* Y₂InN₃ (No. 164), under uniaxial strain of +1% in the [0001] direction: DFT-LDA mean transverse strain -0.216 %